Simulation summary

* amorphous Si₄₀O₇₀ (SiOₓ, x = 1.75), reaction Si-Si + NH3 → Si-NH2 + H-Si of one molecule with one Si-Si bond, at one representative 2.32 Å bond, attacked Si coordinated to 3 O and 1 Si, leaving Si coordinated to 2 O and 2 Si at 106°, 106° and 117° to that bond: r2SCAN+rVV10 (remark: the glass is a bond-switching model; the search may have missed a lower form) ZPE correction to the barrier measured from the separated reactants (free gas and empty glass) 0.06 eV
* hydroxylated rutile-SnO₂(110) carrying 4.7 terminal OH nm⁻² and 4.7 bridging OH nm⁻², reaction O-H* + GaCl3 → O-GaCl2* + HCl (first ligand exchange), periodic surface cell, 1.29 nm²: r2SCAN+rVV10 (remark: sensitive to the slab's thickness) zero-point vibrational energy (ZPVE) correction to the TS energy, relative to the separated reactants -0.11 eV, zero-point correction to ΔE_rxn, from the separated reactants to the separated products -0.10 eV
* amorphous Si₄₄O₆₆ (SiOₓ, x = 1.5), reaction Si-Si + HCl → Si-Cl + H-Si of one molecule with one Si-Si bond, at one representative 2.37 Å bond, attacked Si coordinated to 3 O and 1 Si, leaving Si coordinated to 2 O and 2 Si at 99°, 109° and 117° to that bond: r2SCAN+rVV10 (remark: the glass is a bond-switching model; other bonds change too) ZPE correction to the barrier measured from the separated reactants (free gas and empty glass) 0.01 eV
* amorphous Si4O5N2, reaction Si-O + HCl → Si-Cl + H-O of one molecule with one Si-O bond, at one 1.62 Å bond picked as typical, with the attacked Si bonded to 3 O and 1 N, and the leaving O to 2 Si at an angle of 124° to the bond: r2SCAN+rVV10 (remark: a learned potential made the glass; the attacked bond doesn't fully break) ZPE correction to the barrier measured from the separated reactants (free gas and empty glass) 0.11 eV, ΔE_ZPE for the reaction (starting from the free gas and the empty glass) 0.15 eV
* clean InN(0001) surface with indium adatoms in a (2×2) arrangement, reaction B(C2H5)3(g) → B(C2H5)2* + C2H5* (dissociative adsorption; B(C2H5)2 goes to the In adatom and C2H5 to the In rest atom) at an adatom and the nearest rest atom (bare In and bare In), periodic surface cell, 1.30 nm²: r2SCAN+rVV10 zero-point vibrational energy (ZPVE) correction to the TS energy, relative to the separated reactants -0.11 eV, zero-point vibrational energy (ZPVE) correction to the reaction energy of the product relative to the separated reactants -0.06 eV
* Si(100) 2×1 with both atoms of every dimer bearing one Cl, etch step (*Si)2(*SiCl)SiCl + Cl(g) → (*Si)(*SiCl)SiCl2 + *Si• (Cl• breaking the Si-Si back bond; biaxially strained by -2%), 1.14 nm^2 surface supercell: r2SCAN+rVV10 (remark: the saddle may be that of another motion; without the halogen atom's spin-orbit coupling) ZPE correction to E_TS (referenced to separated reactants) 0.00 eV
* Si₂₈B₆P₄O₇₅ model of BPSG with three B and two P for every 14 Si, reaction B-O + CH3OH → B-OCH3 + H-O of one molecule with one B-O bond, one typical scissile bond of 1.36 Å, first coordination shell of the attacked B: 3 O, of the leaving O: 1 B and 1 Si subtending 139°: r2SCAN+rVV10 (remark: the glass is a bond-switching model) ZPE correction to the barrier measured from the separated reactants (free gas and empty glass) -0.03 eV, ΔE_ZPE for the reaction (starting from the free gas and the empty glass) 0.10 eV
* vitreous Hf₂Si₂O₅N₂, reaction Si-N + HCl → Si-Cl + H-N of one molecule with one Si-N bond, for one 1.7 Å bond between the attacked Si (bound to 3 O, 1 N) and the leaving N (bound to 2 Si, 2 Hf, at 88°, 121° and 142° to the bond), selected for a low-energy transition state: r2SCAN+rVV10 (remark: a learned potential made the glass; the highest of 2 saddles; the attacked bond doesn't fully break) ZPE correction to the barrier measured from the separated reactants (free gas and empty glass) 0.00 eV